{"formula": "a-Ga2O3", "case": "Ga atom (neighbours O at 1.81, 1.87 and 1.90 Å; H at 1.59 Å; nearest metal Ga at 3.12 Å; 1.59 Å from the defect) at an O vacancy holding one H (charge +1; as H on metal; the missing O was bonded to 3 Ga; nearest metals Ga at 2.0 Å, Ga at 2.0 Å, Ga at 2.2 Å, Ga at 3.1 Å and Ga at 3.3 Å)", "xc": "LAK on r²SCAN geometries", "remark": "such values missed their lab check; a learned potential made the glass", "quadrupole coupling C_Q of ⁷¹Ga [MHz]": -16.6, "field-gradient asymmetry η": 0.87}
{"formula": "amorphous oxide of In and Ga in the atomic ratio 1:5", "case": "Ga atom (with a share of the trapped electrons; neighbours O at 1.87, 1.91 and 1.91 Å; nearest metal In at 2.63 Å; 4.28 Å from the defect) at interstitial H (charge -1; as a hydroxyl; nearest metals Ga at 2.4 Å, In at 2.6 Å, Ga at 2.6 Å, Ga at 2.9 Å and In at 3.2 Å)", "xc": "LAK on r²SCAN geometries", "remark": "such values missed their lab check; a learned potential made the glass; metals trap two of the electrons, and in HSE06 such forms are almost never as stable as charge +1; includes a lasting rearrangement of the glass", "quadrupole coupling C_Q of ⁷¹Ga [MHz]": -24.4, "field-gradient asymmetry η": 0.57}
{"formula": "amorphous oxide of Ga and Zn in the atomic ratio 5:1", "case": "Ga atom (bonded to 4 O; 3.66 Å from the defect) at interstitial H (charge -1; as a hydroxyl; nearest metals Ga at 2.3 Å, Ga at 2.5 Å, Ga at 2.6 Å, Zn at 2.7 Å and Ga at 2.9 Å)", "xc": "LAK on r²SCAN geometries", "remark": "such values missed their lab check; a learned potential made the glass; metals trap two of the electrons", "quadrupole coupling C_Q of ⁷¹Ga [MHz]": -6.0}
{"formula": "a-InGaZnO (In:Ga:Zn = 1:4:1)", "case": "Ga atom (bonded to 4 O; 3.58 Å from the defect) (the lower in coupling of 2 such) at an O vacancy (charge +2; the missing O was bonded to 2 Ga and 2 Zn; nearest metals Ga at 2.0 Å, Zn at 2.4 Å, Ga at 2.8 Å, Zn at 2.9 Å and Zn at 3.3 Å)", "xc": "LAK on r²SCAN geometries", "remark": "such values missed their lab check; a learned potential made the glass", "quadrupole coupling C_Q of ⁷¹Ga [MHz]": 17.0}